Compound & Space group & Method & States at the Fermi level per eV per atom of its element (V 3d) & States at the Fermi level per eV per atom of its element (Al 3p) \\
\hline
VAl intermetallic & Cmmm & DFT-r2SCAN & 0.52 & 0.11 \\